Computed values

DFT-PBEsol run on Al4TeS5 (Imm2) finished: ΔHf = -0.9 eV per atom
DFT (r2SCAN) run on sodium hexafluoroaluminate (P2₁/c, No. 14), neutral F vacancy defect (v_F) (site 3 of 3), relative to the pure elements, supercell of 40 atoms finished: formation energy E_f = 7.1 eV
DFT (LDA) run on SnMnS₄ (P2/m, No. 10), atomically thin sheet, 2-layer-thick film finished: N(E) within ~0.2 eV of EF = 0.253 states/eV per atom, electron spin polarization in an energy window around EF = 13.30 %, largest on-site spin moment = 2.808 Bohr magnetons
rVV10 run on CuMgSb (Cmc2₁, No. 36) finished: N(E) within ~0.4 eV of EF = 0.176 states/eV per atom